## In$_{2}$B$_{3}$N$_{3}$As$_{2}$ (R3m), at 6 GPa
DFT (r2SCAN) results
remark: doubtful
DOS within ~0.2 eV of E$_{F}$: 0.141 states/eV per atom

## B2 CoHf (Pm-3m)
DFT (PBEsol) results
remark: not the ground state; without LO-TO splitting
highest optical phonon frequency at Γ: 172 cm⁻¹

## GeSi$_{2}$C$_{3}$ (P3m1)
revTPSS results
mean atomic volume: 10.8 Å³ per atom

## BaPbHf$_{2}$O$_{6}$ (Amm2)
DFT-LDA results
remark: without LO-TO splitting
highest optical phonon frequency at Γ: 770 cm⁻¹

## hafnium monocarbide (Fm-3m), in the TiC lattice
DFT (PBEsol) results
DOS within ~0.2 eV of E$_{F}$: 0.122 states/eV per atom
polycrystalline shear modulus in the Voigt-Reuss-Hill approximation: 292.4 GPa
Hill-averaged Young's modulus: 744.8 GPa
single-crystal elastic constant C11: 1190 GPa
single-crystal elastic constant C12: 227.0 GPa
single-crystal elastic constant C44: 207.0 GPa
experiment: unstrained HfC (B1 NaCl, Fm-3m): shear modulus 193 GPa; unstrained HfC (rock salt, Fm-3m): Young's modulus 424 GPa

## CsLiSnN$_{2}$ (P-4m2)
GW (G₀W₀@PBE) results
calculated E$_{g}$: 1.17 eV

## K$_{6}$TiCrO$_{7}$ (Pc)
PBE+U results
highest spin moment of any atom: 1.950 μ_B

## chromium monocarbide (I4/mmm), in the CrN lattice
DFT (PBEsol) results
DOS within ~0.4 eV of E$_{F}$: 1.093 states/eV per atom
highest spin moment of any atom: 0.123 μ_B

## NbWS$_{2}$Se$_{2}$ (P-6m2)
GFN1-xTB (tight binding) results
lowest optical phonon frequency at Γ (imaginary shown as negative): 14.84 cm⁻¹

## ordered Hf$_{0.75}$Zr$_{0.25}$Se$_{2}$ (C2/m), ordered, space group C2/m
DFT-LDA results
calculated E$_{g}$: 0.36 eV

## ordered InGa$_{0.5}$Al$_{0.5}$O$_{3}$ (P-6m2), under uniaxial strain of +1.5% in the [11-20] direction
DFT-LDA results
strain averaged over the two transverse directions: -0.513 %

## MnFeCo$_{3}$Ni$_{3}$ (P-4m2)
DFT (PBEsol) results
net magnetic moment μ: 1.39 μB/atom